AuCuGa (space group P3m1) / HSE06 / calculated VBM–CBM gap 0.00 eV
infinite-layer CaFeO₂ (space group P4/mmm, #123) / r2SCAN+SOC / calculated VBM–CBM gap 0.00 eV